We ran r2SCAN+rVV10 on Rb2LiNp2S6 in C2/m and found that its electron DOS effective mass is 5.7 m_e, its NC (300 K) is 3.4e+20 per cm³, its splitting between the lowest CB and the next like-spin CB is 0.11 eV, its valence-band hole effective mass is 3.5 m_e, its DOS effective mass m*_DOS (holes) is 5.0 m_e and its effective valence band density of states (300 K) is 2.8e+20 per cm³. We ran r2SCAN+rVV10 on the sodium silver actinium chloride NaAg₂AcCl₆ in R3 and found that its electron DOS effective mass is 0.42 m_e, its NC (300 K) is 6.8e+18 per cm³, its energy difference between the first and second conduction bands is 1.72 eV, its valence-band hole effective mass is 1.6 m_e, its DOS effective mass m*_DOS (holes) is 7.6 m_e and its effective valence band density of states (300 K) is 5.2e+20 per cm³. We ran r2SCAN on the cadmium beryllium selenide CdBeSe₂ in Pna2₁ and found that its electron DOS effective mass is 0.20 m_e, its NC (300 K) is 2.2e+18 per cm³, its energy difference between the first and second conduction bands is 0.66 eV, its valence-band hole effective mass is 0.88 m_e, its DOS effective mass m*_DOS (holes) is 1.1 m_e and its effective valence band density of states (300 K) is 2.9e+19 per cm³. When the scandium zirconium oxide Sc₂Zr₂O₇ in C2/m is calculated with r2SCAN, the electron DOS effective mass is 1.1 m_e, the NC (300 K) is 2.9e+19 per cm³, the energy difference between the first and second conduction bands is 0.35 eV, the valence-band hole effective mass is 6.1 m_e, the DOS effective mass m*_DOS (holes) is 12 m_e and the effective valence band density of states (300 K) is 1.1e+21 per cm³. We ran r2SCAN on Mg3Se2S in Immm and found that its electron DOS effective mass is 0.66 m_e, its NC (300 K) is 1.3e+19 per cm³, its energy difference between the first and second conduction bands is 1.66 eV, its valence-band hole effective mass is 0.73 m_e, its DOS effective mass m*_DOS (holes) is 2.6 m_e and its effective valence band density of states (300 K) is 1.1e+20 per cm³. When the radium cobalt fluoride RaCoF₆ in P1̄ is calculated with r2SCAN+U, the electron DOS effective mass is 16 m_e, the NC (300 K) is 1.6e+21 per cm³, the splitting between the lowest CB and the next like-spin CB is 0.38 eV, the valence-band hole effective mass is 11 m_e, the DOS effective mass m*_DOS (holes) is 16 m_e and the effective valence band density of states (300 K) is 1.6e+21 per cm³. We ran r2SCAN on the potassium yttrium iridium oxide K₃YIr₂O₉ in P6₃/mmc and found that its electron DOS effective mass is 6.4 m_e, its NC (300 K) is 4e+20 per cm³, its splitting between the lowest CB and the next like-spin CB is 0.00 eV, its valence-band hole effective mass is 2.5 m_e, its DOS effective mass m*_DOS (holes) is 6.1 m_e and its effective valence band density of states (300 K) is 3.8e+20 per cm³. When KBaHgBi intermetallic in F4̄3m is calculated with r2SCAN+rVV10, the electron DOS effective mass is 1.3 m_e, the NC (300 K) is 3.5e+19 per cm³, the energy difference between the first and second conduction bands is 1.13 eV, the valence-band hole effective mass is 0.41 m_e, the DOS effective mass m*_DOS (holes) is 2.1 m_e and the effective valence band density of states (300 K) is 7.4e+19 per cm³. We ran r2SCAN on CsH2PO4 in P21/c and found that its electron DOS effective mass is 0.48 m_e, its NC (300 K) is 8.3e+18 per cm³, its energy difference between the first and second conduction bands is 0.60 eV, its valence-band hole effective mass is 8.2 m_e, its DOS effective mass m*_DOS (holes) is 8.2 m_e and its effective valence band density of states (300 K) is 5.9e+20 per cm³. We ran r2SCAN+U+rVV10 on NaIn2TiBr6 in P-1 and found that its electron DOS effective mass is 4.3 m_e, its NC (300 K) is 2.3e+20 per cm³, its splitting between the lowest CB and the next like-spin CB is 0.02 eV, its valence-band hole effective mass is 3.9 m_e, its DOS effective mass m*_DOS (holes) is 5.7 m_e and its effective valence band density of states (300 K) is 3.4e+20 per cm³. We ran r2SCAN on GdSc(BO₃)₂ in R3̄ and found that its electron DOS effective mass is 38 m_e, its NC (300 K) is 5.9e+21 per cm³, its splitting between the lowest CB and the next like-spin CB is 0.00 eV, its separation between Ec↑ and Ec↓ is 0.42 eV, its valence-band hole effective mass is 1.7 m_e and its DOS effective mass m*_DOS (holes) is 2.3 m_e. We ran r2SCAN+U on the chromium hafnium fluoride CrHfF₆ in I4/mmm and found that its electron DOS effective mass is 5.2 m_e, its NC (300 K) is 2.9e+20 per cm³, its splitting between the lowest CB and the next like-spin CB is 1.18 eV, its valence-band hole effective mass is 3.0 m_e, its DOS effective mass m*_DOS (holes) is 6.5 m_e and its effective valence band density of states (300 K) is 4.2e+20 per cm³. We ran r2SCAN on PmBiPa2O8 in Pmmm and found that its electron DOS effective mass is 1.5 m_e, its NC (300 K) is 4.5e+19 per cm³, its energy difference between the first and second conduction bands is 0.27 eV, its valence-band hole effective mass is 0.93 m_e, its DOS effective mass m*_DOS (holes) is 1.1 m_e and its effective valence band density of states (300 K) is 2.8e+19 per cm³. When the hafnium tin oxide HfSnO₄ in Cmmm is calculated with r2SCAN, the electron DOS effective mass is 0.37 m_e, the NC (300 K) is 5.5e+18 per cm³, the energy difference between the first and second conduction bands is 1.96 eV, the valence-band hole effective mass is 1.8 m_e, the DOS effective mass m*_DOS (holes) is 1.8 m_e and the effective valence band density of states (300 K) is 6e+19 per cm³. When BaLaAgTe2Se in Cmcm is calculated with r2SCAN+rVV10, the electron DOS effective mass is 0.63 m_e, the NC (300 K) is 1.2e+19 per cm³, the energy difference between the first and second conduction bands is 0.31 eV, the valence-band hole effective mass is 0.78 m_e, the DOS effective mass m*_DOS (holes) is 1.1 m_e and the effective valence band density of states (300 K) is 2.8e+19 per cm³. When NaBaPS₄ in P2₁/m is calculated with r2SCAN+rVV10, the electron DOS effective mass is 1.2 m_e, the NC (300 K) is 3.1e+19 per cm³, the energy difference between the first and second conduction bands is 0.66 eV, the valence-band hole effective mass is 1.1 m_e, the DOS effective mass m*_DOS (holes) is 2.7 m_e and the effective valence band density of states (300 K) is 1.1e+20 per cm³.